Calculated properties

## Mo(CO)6–graphene adsorption complex (freestanding sheet), coverage 0.77 per nm², intact
r2SCAN+rVV10 results
nearest nonbonded approach of adsorbate O to surface C: 3.23 Å